Within hybrid DFT (HSE06), a Si-for-Al substitution next to an Y-for-Al substitution in wurtzite aluminum nitride (P6₃mc) (charge 0, spin 1/2, about C1 symmetry, nucleus: Al with 4 N at 1.88 to 1.90 Å, 3.12 Å from the atom with the most spin) is found to have a quadrupole coupling constant CQ(²⁷Al) of -2.25 MHz, a η of 0.41, a net spin within the atom's Voronoi cell of 0.018 electrons, a s-projected spin magnetization within the atom's PAW sphere of 0.006 electrons, an integrated p spin density inside the atomic PAW sphere of 0.006 electrons and a Nd↑ − Nd↓ in the atom's PAW sphere of 0.001 electrons.